Computed values

When gaseous Zn(allyl)Cl (name: (allyl)chlorozinc) is calculated with G0W0@ωB97X-D3(BJ)//ωB97X-D3(BJ) (remark: not checked against measurements), the BE of occupied level 2 (levels counted from the highest, degeneracies grouped) is 11.4 eV, the BE of occupied level 3 (levels counted from the highest, degeneracies grouped) is 11.9 eV, the BE of occupied level 4 (levels counted from the highest, degeneracies grouped) is 12.8 eV, the BE of occupied level 5 (levels counted from the highest, degeneracies grouped) is 13.1 eV, the BE of occupied level 6 (levels counted from the highest, degeneracies grouped) is 13.7 eV and the BE of occupied level 7 (levels counted from the highest, degeneracies grouped) is 14.8 eV.